DFT results

Crystal & Symmetry & Functional & Result \\
\hline
Fe$_{7}$Ga$_{3}$ & C2/m, #12 & PET-OMat-S (machine-learned potential) & shear modulus (Hill average) 53.35 GPa; Young's modulus (Hill average) 139.4 GPa; Poisson's ratio (Hill average) 0.307; longitudinal speed of sound in a polycrystal 4.870 km/s; transverse speed of sound in a polycrystal 2.571 km/s; elastic Debye temperature 370.2 K \\
Ga$_{4}$Se$_{3}$S & C2/m, #12 & MACE-MPA-0+D3(BJ) (machine-learned potential) & shear modulus (Hill average) 22.33 GPa; Young's modulus (Hill average) 56.30 GPa; Poisson's ratio (Hill average) 0.261 \\
ScUCo$_{3}$Ge & P6$_{3}$mc, #186 & SevenNet-0 (machine-learned potential) & shear modulus (Hill average) 22.14 GPa; Young's modulus (Hill average) 63.22 GPa; highest zone-centre vibration of the computed cell 286.2 cm⁻¹; energy of mixing from U2Co3Ge and Sc2Co3Ge in the P63/mmc structure 45.64 meV/atom; Poisson's ratio (Hill average) 0.428; longitudinal speed of sound in a polycrystal 4.166 km/s \\
B2NP & R3m & PET-MAD-S 1.6 (machine-learned potential) & shear modulus (Hill average) 163.9 GPa; Young's modulus (Hill average) 396.0 GPa; elastic constant C11 391.6 GPa; elastic constant C12 149.4 GPa; elastic constant C13 82.36 GPa; elastic constant C33 648.0 GPa \\
Hg$_{3}$Zn$_{2}$SeTe$_{4}$ & Imm2, #44 & Stillinger-Weber (force field) & shear modulus (Hill average) 17.25 GPa; Young's modulus (Hill average) 46.27 GPa; Poisson's ratio (Hill average) 0.341; longitudinal speed of sound in a polycrystal 3.139 km/s; transverse speed of sound in a polycrystal 1.543 km/s; elastic Debye temperature 165.5 K \\
Mo$_{2}$GaB & P6$_{3}$/mmc, #194 & PET-MAD-S 1.6 (machine-learned potential) & shear modulus (Hill average) 81.73 GPa; Young's modulus (Hill average) 212.6 GPa; elastic constant C11 283.3 GPa; elastic constant C12 108.1 GPa; elastic constant C13 159.5 GPa; elastic constant C33 189.3 GPa \\
zinc-blende ScN & - & optB86b-vdW & shear modulus (Hill average) 43.34 GPa; Young's modulus (Hill average) 118.3 GPa; elastic constant C11 175.0 GPa; elastic constant C12 131.7 GPa; elastic constant C44 68.72 GPa; Poisson's ratio (Hill average) 0.365 \\
InSeS & Cm, #8 & rVV10 & shear modulus (Hill average) 15.25 GPa; Young's modulus (Hill average) 40.05 GPa; energy of mixing from InSe2 and InS2 in the C2/m structure 14.21 meV/atom; Poisson's ratio (Hill average) 0.313 \\
RbAu3Se2 & P-3m1 & PBEsol & shear modulus (Hill average) 7.20 GPa; Young's modulus (Hill average) 18.74 GPa; elastic constant C11 30.73 GPa; elastic constant C12 14.74 GPa; elastic constant C13 12.28 GPa; elastic constant C33 14.52 GPa \\
LiIn$_{2}$BiSeS & Imm2, #44 & PET-OMAD-S (machine-learned potential) & shear modulus (Hill average) 11.39 GPa; Young's modulus (Hill average) 30.64 GPa; energy of mixing from LiIn2BiSe2 and LiIn2BiS2 in the I-4m2 structure 2.035 meV/atom; Poisson's ratio (Hill average) 0.345; longitudinal speed of sound in a polycrystal 2.963 km/s; transverse speed of sound in a polycrystal 1.443 km/s \\
Co$_{3}$PdNi & Cmcm, #63 & EAM (force field) & shear modulus (Hill average) 54.45 GPa; Young's modulus (Hill average) 147.6 GPa; Poisson's ratio (Hill average) 0.355; longitudinal speed of sound in a polycrystal 5.056 km/s; transverse speed of sound in a polycrystal 2.397 km/s; elastic Debye temperature 350.9 K \\
Zr$_{5}$Ti$_{3}$N$_{8}$ & P4/mmm, #123 & SevenNet-0 (machine-learned potential) & shear modulus (Hill average) 110.2 GPa; Young's modulus (Hill average) 292.4 GPa; elastic constant C11 437.4 GPa; elastic constant C12 275.7 GPa; elastic constant C13 164.5 GPa; elastic constant C33 464.9 GPa \\